{"compound": "bare copper(111)", "system": "reaction HfCl4 → HfCl3* + Cl* at a full inhibitor layer of butylamine (bound by BuNH2 → C4H10N* + ½ H2; 6.1 per nm²), 1.48 nm² supercell", "method": "r2SCAN+rVV10", "remark": "not checked against measurements; a product has no bond to the surface, and might desorb; includes a rearrangement of the surface; the inhibitors move aside, over an unknown barrier", "reaction energy (from the separated reactants to the adsorbed products) [eV]": -1.05}
{"compound": "amorphous InGaZnO4 (cooled at 270 K/ps)", "system": "Zn atom (bonded to 3 O; 2.93 Å from the defect) at an O vacancy holding two H (charge +2; as one H on metal and a hydroxyl; the missing O was bonded to 2 In and 1 Ga; nearest metals Ga at 1.8 Å, In at 2.4 Å, Zn at 2.9 Å, In at 3.0 Å and In at 3.7 Å)", "method": "HSE06 on r2SCAN geometries", "remark": "such values missed their lab check; a learned potential made the glass", "quadrupole coupling C_Q of ⁶⁷Zn [MHz]": 53.1}
{"compound": "SiO2/Si(110) stack (structure 2)", "system": "Si dangling bond (backed by three Si, a centre of the Pb family) (charge 0; spin moment 1 μB; 1.2 Å into the Si from the interface; nearest its centre are Si at 0.0 Å, Si at 2.4 Å and Si at 2.4 Å) in a stack", "method": "PBEsol on HSE06 geometries", "remark": "atoms' shifts narrowly missed their lab check; one small model of the interface", "initial-state Si 2p binding-energy shift caused by the defect (one atom 0.0 Å from the defect's centre) [eV]": 0.16, "initial-state Si 2p binding-energy shift caused by the defect (one atom 2.4 Å from the defect's centre, the lower in value of 2 sorts there) [eV]": 0.00, "initial-state Si 2p binding-energy shift caused by the defect (mean over 2 atoms 2.4 Å from the defect's centre, the higher in value of 2 sorts there) [eV]": 0.06, "initial-state O 1s binding-energy shift caused by the defect (one atom 3.4 Å from the defect's centre) [eV]": 0.02, "initial-state O 1s binding-energy shift caused by the defect (one atom 3.5 Å from the defect's centre) [eV]": 0.01, "initial-state O 1s binding-energy shift caused by the defect (one atom 3.6 Å from the defect's centre) [eV]": 0.00}
{"compound": "amorphous In-Ga-Zn-O (In:Ga:Zn = 4:2:3)", "system": "O atom (bonded to 1 In, 1 Ga and 1 Zn; 3.17 Å from the defect) at an O vacancy (charge 0; the missing O was bonded to 1 In, 1 Ga and 1 Zn; nearest metals In at 1.4 Å, Zn at 1.9 Å, Zn at 2.7 Å, Ga at 3.1 Å and In at 3.4 Å)", "method": "r2SCAN meta-GGA", "remark": "such values missed their lab check; a learned potential made the glass", "quadrupole coupling C_Q of ¹⁷O [MHz]": 4.36, "field-gradient asymmetry η": 0.52}